Simulation summary

RPBE at r2SCAN's lattice gives N on C's site next to a vacancy of C in 4H-SiC in P63mc (4H polytype, charge 0, Cs symmetry, atom: the defect's N, with 3 Si as neighbours) an Einstein wavenumber ν̃_E in the stiffest direction with the remaining atoms held fixed of 693 cm⁻¹.

BEEF-vdW on rescaled rev-vdW-DF2 geometries gives Cu(111) with one top-layer Cu atom replaced by H (H sits at the side of the vacancy, whose formation is included) (remark: the same calculation in rev-vdW-DF2 missed its lab check on pure metals; metastable, as the impurity lies lower away from the site) a substitution energy (H taken from gaseous ½ H2, Cu returned to solid Cu) of 1.09 eV and a ΔE_seg (this site minus the equivalent site at 4.1 Å depth) of -0.28 eV.